DFT results

According to optB88-vdW//rev-vdW-DF2, the reaction SiCl2F2* → SiClF2* + Cl* on Ni/Si-terminated NiSi(111) (remark: not checked against measurements) has an energy of reaction with all species adsorbed separately of -1.36 eV. According to RPBE//rev-vdW-DF2, the reaction MoOF* → MoF* + O* on Mo(110) precovered with 7.1 N per nm² (1.12 nm² cell) (remark: this method puts whole depositions too far uphill; the layer rearranges into a higher form than its reference, and a lower one may exist) has an energy of reaction with all species adsorbed separately of -0.70 eV. At the optB88-vdW//rev-vdW-DF2 level, Ir(C2H4)2(acac)* → Ir(C2H4)2* + acac* on Ir(111) (acac: acetylacetonate) (remark: this method puts whole depositions too far uphill) shows an energy of reaction with all species adsorbed separately of -0.42 eV. According to rev-vdW-DF2, the reaction Mo((CH3)3CN)* → Mo(CH3C(CH2)(CH3)N)* + H* on Si-terminated tetragonal MoSi2(112) (remark: this method puts whole depositions too far uphill) has an energy of reaction with all species adsorbed separately of -0.11 eV.